Simulation summary

aurous bromide (AuBr) in #138, -1% uniaxial deformation along [100] / PBE+D3(BJ) / elastic strain energy: 0.128 meV per atom / tension-positive uniaxial stress: -0.138 GPa
BaBrI, sheet / r2SCAN meta-GGA / average electron effective mass: 0.85 mₑ